First-principles data

| Formula | Space group | System | Functional | V/N [Å3/atom] |
|---|---|---|---|---|
| ordered CaAuAs₀.₅Sb₀.₅ | P3m1 | +1% (0001) biaxial strain | PBEsol | 22.8 |
| RuGe2 | Cmce | - | HISS | 15.7 |
| O₁₂RuY₆ | R3̄ | - | MACE-MPA-0 (machine-learned potential) | 13.8 |
| Be₃CdHg₃S₇ | R3m | under uniaxial strain of +1% in the [0001] direction | r2SCAN | 20.6 |
| Cu₃In₄Ni₅ | P3m1 | - | r2SCAN-L | 14.2 |
| CS₂Sc₄Se | P1̄ | - | PET-OMAD-S (machine-learned potential) | 16.6 |
| CrRh₂ | Pnma | - | MACE-MPA-0 (machine-learned potential) | 13.4 |
| ordered In₀.₈Ga₀.₂As₀.₂Sb₀.₈ | Imm2 | -0.8% (001) biaxial strain | PET-OMat-S (machine-learned potential) | 33.5 |